RPBE//r2SCAN+rVV10 predicts that the etch step (*Si)GeHF2 → *SiH + GeF2(g) (GeF2 leaving) on Si(111) with one H bonded to every outermost Si atom (1.15 nm² surface cell) (remark: r2SCAN+rVV10 missed its lab check on barriers) has a barrier height of 1.73 eV and a reverse activation energy from the adsorbed products of 1.53 eV. r2SCAN+rVV10 predicts that the reaction O-H* + O-MoF5* → (O)2MoF4* + HF (later ligand exchange; following O-H* + MoF6 → O-MoF5* + HF; the grafted Mo is bonded to one O of the surface) on hydroxylated α-Al2O3(0001) surface (15.3 bridging OH nm⁻²) (1.37 nm² surface cell) (remark: this method missed its lab check on barriers; a higher saddle may lie on the way; a lower path may exist) has a forward activation energy of 1.40 eV and a reverse activation energy from the adsorbed products of 0.97 eV. rev-vdW-DF2//r2SCAN+rVV10 gives the etch step (*N)SiF3 + H2O(g) → *NH + SiF3(OH)(g) (H2O breaking the last Si-N back bond; once the site has reacted with 2 HF; the site also has a dative bond) on β-Si3N4(0001) with 6.0 NH2 and 6.0 NH per nm² (1.50 nm² cell) (remark: r2SCAN+rVV10 missed its lab check on barriers; the reference surface relaxed to a lower form) an Ea from the adsorbed state of 1.07 eV, an energy of the transition state relative to the isolated reactants of 0.57 eV and a reverse activation energy from the adsorbed products of 1.52 eV. HSE06-D3(BJ)//r2SCAN+rVV10 with a CCSD(T) cluster correction gives the reaction SiH3CH3(g) → SiH2CH3* + H* (dissociative adsorption) at two bonded surface atoms (bare Ge and bare Ge) on otherwise H-covered Si(110) (1.25 nm² cell) (remark: r2SCAN+rVV10 missed its lab check on barriers) an Ea from the adsorbed state of 0.80 eV, an apparent activation energy (TS relative to the separated reactants) of 0.36 eV, a reverse barrier of 2.25 eV and a ΔE‡_overall, largest rise from any state to a subsequent one of 0.80 eV. HSE06-D3(BJ)//r2SCAN+rVV10 predicts that the reaction O-[C4H12NSi]* + Ru(acac)3 → O-Ru(acac)2* + [C4H12NSi]acac (Ru(acac)3 = tris(acetylacetonato)ruthenium) at a full inhibitor layer of bis(dimethylamino)dimethylsilane (bound by SiMe2(NMe2)2 + H* → SiC4H12N* + C2H7N; 0.7 per nm²) on amorphous SiO2 with a methylated surface, used as a model of SiOCH, having 2.8 Si-CH3 and 1.4 OH per square nanometer (1.45 nm² supercell) (remark: not checked against measurements; a higher saddle may lie on the way; crowded by its periodic images; one patch of a glass that a learned potential made; the slab may have a lower form) has an activation barrier relative to the adsorbed state of 3.83 eV. optB88-vdW//r2SCAN+rVV10 predicts that the reaction BuSH → C4H9S* + H* (by C-H scission; BuSH = butanethiol) on bare (10-10) face of ruthenium (0.92 nm² supercell) (remark: r2SCAN+rVV10 missed its lab check on barriers; its electronic state is in doubt; r2SCAN+rVV10's magnetism here may be an artefact) has an activation barrier relative to the adsorbed state of 0.69 eV and an apparent barrier (transition state vs. separated reactants) of -1.35 eV. ωB97M-V//r2SCAN+rVV10 predicts that the reaction O-H* + Hf(NMe2)4 → O-Hf(NMe2)3* + HNMe2 (Hf(NMe2)4 = tetrakis(dimethylamido)hafnium) at a full inhibitor layer of 1,3-dimethylimidazol-2-ylidene (bound by IMe + H* → C5H9N2*; 0.8 per nm²) on amorphous HfO2 with 6.7 OH per nm² (1.19 nm² cell) (remark: not checked against measurements; crowded by its periodic images; one patch of a glass that a learned potential made) has an activation barrier relative to the adsorbed state of 0.27 eV. r2SCAN+rVV10 gives the etch step Cl2(g) → Cl (on 1 O) + Cl (on 1 Zn) (Cl2 breaking its Cl-Cl bond) on clean a-InGaZnO4 surface (1.16 nm² surface cell) (remark: not checked against measurements; no saddle was found; one patch of a glass that a learned potential made; the barrier from the intact adsorbed state is unknown) an activation energy relative to the start of the reaction path of 0.00 eV. r2SCAN+rVV10 predicts that the reaction MoO2Cl2 → MoO2Cl* + Cl* (dissociative adsorption) on Ag(111) surface, no adsorbates or surface termination groups (1.15 nm² surface cell) (remark: this method missed its lab check on barriers; the saddle may be that of another motion) has an activation energy from the start of the reaction path of 0.09 eV, an apparent activation energy (TS relative to the separated reactants) of -0.87 eV, a reverse barrier of 0.12 eV and a ΔE‡_overall, largest rise from any state to a subsequent one of 0.09 eV. RPBE//r2SCAN+rVV10 gives the reaction O-H* + SiH3(NiPr2) → O-SiH3* + HNiPr2 (first ligand exchange) on hydroxylated wurtzite ZnO(0001) (5.6 bridging OH nm⁻²) (1.08 nm² surface cell) (remark: r2SCAN+rVV10 missed its lab check on barriers; a barrierless path may exist; other bonds change too; the polar slab has an unscreened field) an Ea from the adsorbed state of 0.48 eV and an overall energy barrier including desorption (largest rise from any state to a later one) of 0.48 eV. optB88-vdW//r2SCAN+rVV10 predicts that the reaction nPrCOOH → C4H7O2* + H* (by C-H scission; nPrCOOH = butanoic acid) on bare W(110) (1.13 nm² cell) (remark: r2SCAN+rVV10 missed its lab check on barriers; the adsorbed molecule has a nearly broken bond) has an activation barrier relative to the adsorbed state of 0.73 eV. HSE06-D3(BJ)//r2SCAN+rVV10 predicts that the reaction SiHCl3(g) → SiHCl2* + Cl* (dissociative adsorption; SiHCl2 goes to the Ge adatom and Cl to the Ge rest atom) at an adatom and the nearest rest atom (bare Ge and bare Ge) on adatom-reconstructed clean Ge(111)-2×2 (1.66 nm² surface cell) (remark: r2SCAN+rVV10 missed its lab check on barriers) has an Ea from the adsorbed state of 1.38 eV, an apparent activation energy (TS relative to the separated reactants) of 0.75 eV, a reverse barrier of 1.81 eV and a ΔE‡_overall, largest rise from any state to a subsequent one of 1.38 eV.